| Compound | Symmetry | Functional | Result |
|---|---|---|---|
| SrPd2Bi | R-3m, rhombohedral | r2SCAN+rVV10 | Sr-site Vzz -5.62 ×10²¹ V/m²; Sr-site field-gradient asymmetry parameter 0.00; magnitude of CQ(Sr) 41.5 MHz; highest nuclear quadrupole resonance frequency of strontium 6.91 MHz; Pd-site Vzz 8.58 ×10²¹ V/m²; Pd-site field-gradient asymmetry parameter 0.00 |
| SrCu4Sn2 | I4/mcm, tetragonal | DFT (r2SCAN) | Sr-site Vzz 8.19 ×10²¹ V/m²; Sr-site field-gradient asymmetry parameter 0.00; magnitude of CQ(Sr) 60.4 MHz; highest nuclear quadrupole resonance frequency of strontium 10.1 MHz; Cu-site Vzz -2.30 ×10²¹ V/m²; Cu-site field-gradient asymmetry parameter 0.56 |